First-principles data

Calculations on a neutral P vacancy (next to 3 Al and 1 Ga) in GaAl6BP8 [P-42m] (32-atom cell) with LDA (remark: doubtful) yield a net spin magnetisation per cell of 0.347 μ_B and a largest atomic spin magnetic moment of 0.132 μ_B.
Calculations on As substituting for S (site 2 of 3) in Hf2ZrS6 [P-3m1] (1 in 24) with LDA (remark: doubtful) yield a net spin magnetisation per cell of 0.477 μ_B and a largest atomic spin magnetic moment of 0.103 μ_B.